Computed values

Q: What does LAK on r2SCAN geometries give for InGaZnO4 (R3m) with [Hf_Zn] = 7.7×10²⁰ cm⁻³ (6.25% of all Zn sites) (host crystal with unmixed Ga and Zn layers at its undoped r2SCAN lattice constants, regularly spaced neutral dopants, without spin-orbit effects) (remark: not checked against measurements)?
A: The computed band gap Eg of the undoped host is 1.978 eV.

Q: What does HSE06 on r2SCAN geometries give for 1.0×10²¹ cm⁻³ P-doped SiC (polytype 4H, P63mc, C-site dopant fraction 2.08%) (ordered array of neutral impurities on hexagonal (h) sites, 4 nearest-neighbor Si, pure host's r2SCAN lattice, local symmetry 3m, spin-orbit coupling neglected) (remark: not checked against measurements)?
A: The computed band gap Eg of the undoped host is 3.136 eV.

Task: estimate the LAK on r2SCAN geometries result for In-doped SiGe (F-43m, 3.7×10²⁰ cm⁻³, 1.56% of Si sites substituted) (periodically doped ordered alloy, neutral impurities, r2SCAN cell parameters from before doping, excluding SOC) (remark: not checked against measurements).
Answer: computed band gap Eg of the undoped host 1.111 eV

Task: estimate the HSE06 on r2SCAN geometries result for 1.0×10²¹ cm⁻³ Te-doped SiC (polytype 4H, P63mc, Si-site dopant fraction 2.08%) (ordered array of neutral impurities on hexagonal (h) sites, 4 nearest-neighbor C, pure host's r2SCAN lattice, local symmetry 3m, spin-orbit coupling neglected) (remark: not checked against measurements).
Answer: computed band gap Eg of the undoped host 3.136 eV

Q: What does r2SCAN meta-GGA give for In-doped SiGe (F-43m, 3.7×10²⁰ cm⁻³, 1.56% of Ge sites substituted) (periodically doped ordered alloy, neutral impurities, r2SCAN cell parameters from before doping, excluding SOC) (remark: not checked against measurements)?
A: The computed band gap Eg of the undoped host is 0.774 eV.

Task: estimate the TASK on r2SCAN geometries result for Mg-doped InP (F-43m, 7.3×10²⁰ cm⁻³, 3.7% of In sites substituted) (neutral dopants in a periodic supercell, lattice constants fixed at the undoped r2SCAN+rVV10 values, without SOC) (remark: not checked against measurements).
Answer: computed band gap Eg of the undoped host 1.814 eV

Task: estimate the LAK on r2SCAN geometries result for F-43m GaAs with [Ge_As] = 1.4×10²¹ cm⁻³ (6.25% of As sites) (regularly spaced neutral dopants, constrained to the pristine r2SCAN cell, no SO coupling) (remark: not checked against measurements).
Answer: computed band gap Eg of the undoped host 1.404 eV

Task: estimate the HSE06 on r2SCAN geometries result for Ge-substituted GaN (P63mc, N-site dopant fraction 6.25%, dopant concentration 2.7×10²¹ cm⁻³) (regularly spaced neutral dopants, constrained to the pristine r2SCAN cell, no SO coupling) (remark: not checked against measurements).
Answer: computed band gap Eg of the undoped host 3.199 eV

Task: estimate the r2SCAN meta-GGA result for Sb-substituted ZnO (P63mc, Zn-site dopant fraction 6.25%, dopant concentration 2.6×10²¹ cm⁻³) (periodic array of neutral dopants, at the undoped r2SCAN lattice, site symmetry 1, no spin-orbit coupling) (remark: not checked against measurements).
Answer: computed band gap Eg of the undoped host 1.232 eV

Task: estimate the TASK on r2SCAN geometries result for SnO2:Ta (P42/mnm, 2.08% of Sn sites, [Ta] = 5.7×10²⁰ cm⁻³) (regularly spaced neutral dopants, constrained to the pristine r2SCAN cell, no SO coupling) (remark: not checked against measurements).
Answer: computed band gap Eg of the undoped host 2.654 eV

Task: estimate the HSE06 on r2SCAN geometries result for monoclinic β-Ga2O3 (C2/m) with 4.17% of the Ga atoms replaced by Al (1.6×10²¹ cm⁻³) (neutral dopant in a periodic supercell, site coordinated by 6 O, undoped r2SCAN lattice parameters, Cs site symmetry, without SOC) (remark: not checked against measurements).
Answer: computed band gap Eg of the undoped host 4.149 eV